Calculated properties

- H-passivated Si0.5Ge0.5(100)-(2×1) surface, one H on each dimer atom, against amorphous SiO2 with an OH density of 4.1 per nm², initial uptake of tetrakis(ethylmethylamido)hafnium with no inhibitor, at 10 Pa precursor: transition-state theory on r²SCAN+rVV10 (no better than guessing on published processes) (remark: this method missed its lab check on sticking probabilities; first steps on ideal surfaces, not a film's selectivity; one patch of a glass that a learned potential made; the slab has a lower form; this approach missed its lab check on selectivity; uptake on SiO2 may be too high) log10(rate on H-terminated SiGe / rate on SiO2) at 150 °C -1.4, log10(rate on H-terminated SiGe / rate on SiO2) at 250 °C -2.4, log10(rate on H-terminated SiGe / rate on SiO2) at 350 °C -3.0